{"compound": "gas-phase reaction TiHCl3 + H2 → TiH2Cl2 + HCl", "method": "PW6B95-D3(BJ)//ωB97X-D3(BJ)", "remark": "the same calculation in ωB97M-V missed its lab check on transition metals' reaction enthalpies", "H(products) − H(reactants) at 298 K [kJ/mol]": 187.7}
{"compound": "InN in the P63mc structure containing 8.9×10²⁰ germanium impurities per cubic centimeter on 2.78% of the indium lattice positions", "system": "periodic neutral impurities, r2SCAN lattice of the undoped host, spin-orbit coupling neglected", "method": "LAK on r2SCAN geometries", "remark": "not checked against measurements", "VBM shift upon doping, with host-core alignment [eV]": -0.026, "retained spectral weight at the valence band maximum (VBM) [%]": 93, "fraction of the valence band edge state on germanium [%]": 0.1, "ΔE_CBM (doped minus undoped, host cores aligned) [eV]": -0.080, "unfolded spectral weight of the conduction band minimum [%]": 98, "Ge share of the CB edge [%]": 1.4}
{"compound": "luzonite Ga0.75Al0.25As", "space_group": "P-43m, No. 215", "system": "copper interstitial, alloy with ordered site occupancies", "method": "DD-RSH-CAM", "remark": "a lower state may be missing; the guest may have taken a host atom's site; less sure for a partly filled d or f shell; this method missed its lab check", "trap level Et − Ev (−/+) [eV]": 1.73, "trap depth Ec − Et (−/+) [eV]": 0.16}
{"compound": "gas-phase dissociative ionization e⁻ + Ru(NH2)(hfac)(CO)2 → Ru(NH2)(hfac)(CO)⁺ + CO + 2 e⁻", "system": "hfac: hexafluoroacetylacetonato", "method": "ωB97M-V//ωB97X-D3(BJ)", "remark": "not checked against measurements", "thermochemical reaction threshold ΔE(0 K) [eV]": 9.35}
{"compound": "interstitial Ag in amorphous SiOCN containing 11% H", "system": "q = +1, EF = Eg/2 above the VBM, average of the lowest-energy sites of all cells", "method": "r2SCAN+rVV10 on r2SCAN geometries", "remark": "not checked against measurements; the glass is a bond-switching model", "solution energy relative to bulk Ag [eV]": 1.89, "incorporation energy relative to an isolated Ag atom [eV]": -1.28}
{"compound": "a free-standing (001) film of 6 cation layers cut from monoclinic (P21/c) ZrO2", "system": "2×1 cell, bare, doped with 1 Mg for Zr and 1 O vacancy per 54 Å² cell, dopants in the second cation layer", "method": "r2SCAN+rVV10", "remark": "this method missed its lab check; the doped film is only metastable with the dopants in the middle", "segregation energy from the film center, negative if favorable [eV per Mg]": -0.516}
{"compound": "reaction [Mo(OH)4(H2O)2] + C4H6O6 ⇌ [Mo(C4H3O6)(OH)(H2O)2] + 3 H2O in aqueous solution", "system": "ligand, in any protonation state: L-tartrate", "method": "ωB97M-V/SMD//B3LYP-D4 with no outer waters", "remark": "not checked against measurements, and ωB97M-V/SMD's mean absolute error on binding constants is 9.3 log units", "base-10 logarithm of the equilibrium constant at 25 °C": 12.0, "standard Gibbs energy of reaction (ΔrG°) at 25 °C [kJ/mol]": -68.7}
{"compound": "single P atom on free-standing 1H-WS2 (monolayer), two S vacancies, one per face, at the shortest possible distance", "system": "position: landing site", "method": "HSE06-D3(BJ) on r2SCAN+rVV10 geometries", "total m_spin [Bohr magnetons]": 1, "calculated band gap at Γ for a periodic sheet of 79 atoms [eV]": 1.14}
{"compound": "the reaction MoHCp2Cl* → MoCp2Cl* + H* on Mo(110)", "method": "RPBE//rev-vdW-DF2", "remark": "this method puts whole depositions too far uphill; an adsorbate's ring lies on the surface, and has nearly left its metal", "reaction energy at infinite separation of the adsorbed species [eV]": -0.06}
{"compound": "N2O on O-precovered W(110) (half monolayer, threefold hollows, 2×1 periodicity)", "system": "molecularly adsorbed at 0.88 per nm²", "method": "rev-vdW-DF2", "remark": "at best metastable, as a reacted form is lower in r2SCAN+rVV10", "shortest bond length between an N atom of the adsorbate and an W atom of the surface [Å]": 2.05}
{"compound": "amorphous InGaZnO4 slab bearing 6.9 OH per square nanometer of surface", "system": "band of the antisymmetric W-F stretch of F bonded to W (the higher in wavenumber of 2 such; 2 modes per cell) at the reacting site after the step O-WF5* + H2O → O-WF4(OH)* + HF (earlier: WF6 binds at O-H and loses F as HF), cell area 1.2 nm²", "method": "PBEsol", "remark": "one small patch, and a learned potential made the glass; the product may have lower forms", "average length of the bonds undergoing the stretching vibration [Å]": 1.916}
{"compound": "amorphous mixed oxide of indium, gallium and zinc in the atomic proportions 2:1:3", "system": "O atom (bonded to 2 In and 2 Zn; 2.18 Å from the defect) at interstitial H (charge -1; as a hydroxyl; nearest metals Zn at 2.5 Å, In at 2.5 Å, Zn at 2.5 Å, Zn at 2.6 Å and In at 2.7 Å)", "method": "r2SCAN", "remark": "not checked against measurements; a learned potential made the glass; it may ionize in a larger cell; metals trap two of the electrons, and in HSE06 such forms are almost never as stable as charge +1; without the cell's charged background, about 0.2 eV higher per unit of positive charge; with the core hole its sign may differ", "O 1s XPS binding energy shift (initial-state approximation) referenced to the mean of all O sites in the defect-free film [eV]": 0.20, "ΔEB(O 1s, initial state) with respect to the same site in the defect-free cell [eV]": 0.18}
{"compound": "amorphous In-Ga-O with In:Ga = 1:1", "system": "O atom (bonded to 2 In and 2 Ga at 1.87 to 2.23 Å), defect-free quenched configuration #6", "method": "r2SCAN with semicore states", "remark": "such values missed their lab check; a learned potential made the glass", "nuclear quadrupole coupling constant C_Q of ¹⁷O [MHz]": 2.48}
{"compound": "amorphous Ga-Zn oxide (Ga:Zn = 5:1)", "system": "Ga atom (bonded to 5 O; to 4 O without the defect; 3.45 Å from the defect) at interstitial H (charge -1; as H on metal; nearest metals Zn at 1.6 Å, Ga at 1.8 Å, Ga at 2.7 Å, Ga at 2.8 Å and Ga at 2.8 Å)", "method": "LAK on r2SCAN geometries", "remark": "such values missed their lab check; a learned potential made the glass; usually not the lowest form at this charge", "⁷¹Ga quadrupolar coupling constant C_Q [MHz]": -7.7}
{"compound": "Cl diffusion along the coincidence interface of Ir(111) with bcc Ta(110)", "system": "matched at 6:5 surface cells, rotated by 19.5°, Ta strained by 0.8% and -1.3%", "method": "r2SCAN", "remark": "this method missed its lab check; an idealized interface; metastable, as the host can rebuild around the defect", "Cl_Ir–V_Ir pair migration barrier along [-101] [eV]": 2.87, "Cl_Ir–V_Ir pair migration barrier along [1-21] [eV]": 3.15}
{"compound": "fluorinated bixbyite In2O3(111) with 3.4 F/nm²", "system": "ligand transfer F* + HBr → Br* + HF, which hands Br to a top In atom (originally bonded to 3 O and 3 F), 1.78 nm² surface cell", "method": "rev-vdW-DF2//r2SCAN+rVV10", "remark": "r2SCAN+rVV10 missed its lab check on barriers; a barrierless path may exist", "energy of the TS referenced to the separated reactants [eV]": 0.23, "Ea,rev (from the adsorbed products) [eV]": 1.25}
{"compound": "H-passivated Si(111) (initially one H per top-layer Si) with HF added at a coverage of 5.2 nm⁻²", "system": "recoil ejection of SiF3 from the surface, kick along the outward normal to the group SiF3 as a whole, which has 1 Si-Si bond to the surface and whose Si lies 1.13 Å below the highest atom, 1.15 nm² cell at 0 K, one trajectory after a recoil of 6.271 eV, the departing fragment being the kicked atoms with any ligands that hung on them, less any that have broken away", "method": "r2SCAN molecular dynamics", "normal kinetic energy of the departing fragment at 146.8 fs [eV]": 0.70, "normal kinetic energy of the departing fragment at 191.8 fs [eV]": 0.32}
{"compound": "Sn substituted at the Ru position in non-crystalline Ru72B28", "system": "unweighted average over sites", "method": "r2SCAN", "remark": "not checked against measurements; a learned potential made the glass; some hops differ from the host atom's; sites were chosen for an easy hop of the host's atom", "attractive interaction energy with a neighbouring Ru vacancy (negative if repulsive) [eV]": 0.46}
{"compound": "a-Ga2O3", "system": "O atom (bonded to 3 Ga; to 4 Ga without the defect; 1.97 Å from the defect) at an O vacancy (charge 0; the missing O was bonded to 3 Ga; nearest metals Ga at 2.1 Å, Ga at 2.1 Å, Ga at 2.3 Å, Ga at 3.0 Å and Ga at 3.2 Å)", "method": "HSE06 on r2SCAN geometries", "remark": "such values missed their lab check; a learned potential made the glass", "nuclear quadrupole coupling constant C_Q of ¹⁷O [MHz]": 5.06}
{"compound": "amorphous SiO2 with 4.1 Si-CH3 per nm²", "system": "band of the antisymmetric Si-C stretch of CH3 bonded to Si (mixed with the rock of CH3 bonded to Si; motion of the slab's own bonds; one mode per cell), cell area 1.5 nm²", "method": "PBEsol", "remark": "not checked against measurements; one small patch, and a learned potential made the glass", "absolute IR intensity A per cell (E-field perpendicular to the surface) [km/mol]": 0.1}
{"compound": "Si2CN4", "space_group": "Aea2, No. 41", "system": "tantalum substitutional on carbon", "method": "DD-RSH-CAM", "distance between Ta and its nearest neighbor N in the -3 charge state [Å]": 1.82, "Ta off-site displacement, q = -3 [Å]": 1.26, "distance between Ta and its nearest neighbor N in the -5 charge state [Å]": 1.85, "Ta off-site displacement, q = -5 [Å]": 1.51}
{"compound": "monoclinic HfO2", "space_group": "P21/c, No. 14", "system": "complex formed by an oxygen-site vacancy and a barium substitutional on hafnium, 3-fold Hf-coordinated O site, mean distance 2.08 Å, total magnetic moment 0 μB for q = -2 and 1 μB for q = -3", "method": "HISS", "offset ΔQ of the potential energy curve minima for charge states -2 and -3 [amu^½ Å]": 2.19, "max. atomic displacement, -2/-3 [Å]": 0.11}
{"compound": "hexagonal BN", "system": "complex formed by a magnesium substitutional on boron and a magnesium substitutional on boron, expt. lattice, Q = 0", "method": "r2SCAN", "remark": "such values missed their lab check", "N 1s EB(defective) − EB(pristine) in the initial-state picture for an atom 1.3 Å from the defect centre [eV]": 0.53, "N 1s EB(defective) − EB(pristine) in the initial-state picture for an atom 1.8 Å from the defect centre [eV]": -1.57, "N 1s EB(defective) − EB(pristine) in the initial-state picture for an atom 2.2 Å from the defect centre [eV]": -2.40, "N 1s EB(defective) − EB(pristine) in the initial-state picture for an atom 2.4 Å from the defect centre [eV]": -1.80, "N 1s EB(defective) − EB(pristine) in the initial-state picture for an atom 2.7 Å from the defect centre [eV]": 1.20, "N 1s binding energy shift from the defect-free crystal in the initial-state approximation, for one atom 3.5 Å from the defect centre (lower value of 2 site types at this distance) [eV]": 0.91}
{"compound": "tetragonal (P42/nmc) phase of Hf0.25Zr0.75O2 doped with Ca on 3.12% of cation sites, with 1.56% of the O sites vacant for charge compensation", "system": "no applied stress, one SQS realization with cell contents Zr24Hf7CaO63", "method": "r2SCAN+rVV10", "remark": "this method missed its lab check", "energy relative to the polar orthorhombic Pca2_1 phase [meV per formula unit]": 24.0}
{"compound": "wurtzite AlN", "system": "antimony substitutional on nitrogen, total magnetic moment 3 μB for q = +3 and 2 μB for q = +2", "method": "HSE06", "remark": "the spin is unsure", "trap level Et − Ev (2+/3+) [eV]": 0.87, "trap depth Ec − Et (2+/3+) [eV]": 4.73}
{"compound": "the gas-phase dissociative ionization e⁻ + Nb(NMe2) → Nb + NMe2⁺ (rearranged) + 2 e⁻", "method": "PBE0-D3(BJ)//ωB97X-D3(BJ)", "remark": "not checked against measurements", "thermochemical reaction threshold ΔE(0 K) [eV]": 9.26}
{"compound": "reaction of H3O⁺(aq) with the InAs model cluster In(OH)2(H2O)-AsH2 that hydrolyzes the In–As bond", "system": "microsolvated with 1 extra H2O, 1 mol·L⁻¹ etchant, hydrolysis mechanism", "method": "ωB97M-V/SMD//B3LYP-D4", "remark": "this method missed its lab check; the change with temperature is unreliable; the metal has fewer neighbors than in many solids, so may react far more easily than its film; the metal may hold too few waters; with so few waters the barrier may be far off; ωB97M-V's barriers on metals are below measured ones", "ΔG‡ at 80 °C (maximum rise in G from the reactants or any prior minimum) [kJ/mol]": 119.6, "log10 of the Eyring rate constant per bond (s⁻¹) at 80 °C and 1 M etchant": -4.8, "ΔG‡ at 160 °C (maximum rise in G from the reactants or any prior minimum) [kJ/mol]": 125.1, "log10 of the Eyring rate constant per bond (s⁻¹) at 160 °C and 1 M etchant": -2.1}
{"compound": "amorphous Ga-Zn-O with Ga:Zn = 1:1", "system": "O atom (bonded to 2 Ga and 1 Zn; 3.69 Å from the defect) at an O vacancy (charge +2; the missing O was bonded to 2 Ga and 1 Zn; nearest metals Ga at 2.0 Å, Ga at 2.1 Å, Zn at 2.1 Å, Ga at 2.2 Å and Ga at 3.2 Å)", "method": "r2SCAN", "remark": "such values missed their lab check; a learned potential made the glass; includes a lasting rearrangement of the glass", "nuclear quadrupole coupling constant C_Q of ¹⁷O [MHz]": 5.97, "quadrupole asymmetry parameter η": 0.35}
{"compound": "ZnS", "space_group": "F-43m, No. 216", "system": "substitutional Cl on the S site at the Zn-core 30° Shockley partial, Burgers vector 1/6⟨112⟩, line along ⟨110⟩, glide plane (111), core structure: glide set, unreconstructed, one defect per 15.2 Å of line", "method": "r2SCAN", "dNN(Cl) at the dislocation core, q = +1 [Å]": 2.41, "Löwdin atomic charge of Cl at the dislocation core (defect charge state +1) [e]": -0.64, "distance from the dislocation core center to the most stable site, q = +1 [Å]": 5.2, "excess Voronoi volume of its most stable site in the clean dislocation core, for charge state +1 [%]": 0.0}
{"compound": "bare (110)-oriented RuO2 surface", "system": "ordered monolayer of the phosphonic acid C8H19O3P (R-PO(OH)2 → RPO3H* + H*, R = octyl, H* on a surface anion)", "method": "r2SCAN+rVV10 on rev-vdW-DF2 geometries", "remark": "this kind of calculation missed its lab check; r2SCAN+rVV10's magnetism here may be an artefact; at one density or more, not every molecule is bonded to the surface; at one density or more, protons moved, so the layer isn't quite the equation's product; at one density or more, without spin, though the layer may be magnetic", "molecular areal density of lowest energy per molecule (candidates 2.55, 3.4 and 5.1) [molecules/nm²]": 2.55}
{"compound": "Mo2C", "space_group": "Pbcn", "system": "O migration by the interstitial mechanism, in the fastest direction, along [001], under 1 bar of O2, as if the solution stayed dilute and no compound formed", "method": "PBEsol + harmonic transition-state theory on rescaled r2SCAN geometries and vibrations", "remark": "not checked against measurements; the lowest interstitial has a host atom off its site, which may take a high barrier to reach; in the undisturbed crystal it would dissolve less, bind to vacancies more strongly and perhaps move faster; reaching this path from the most stable site may cost more", "log₁₀ of the permeability Φ (atoms m⁻¹ s⁻¹) at 400 °C": 13.4, "log₁₀ of the permeability Φ (atoms m⁻¹ s⁻¹) at 800 °C": 14.9}
{"compound": "C", "space_group": "Fd-3m", "system": "Be on C's site, charge +1, spin 3/2, about Td symmetry", "method": "r2SCAN on HSE06 geometries", "summed spin population Σρ(Be) [electrons]": 0.26, "summed spin population Σρ(C) [electrons]": 2.74}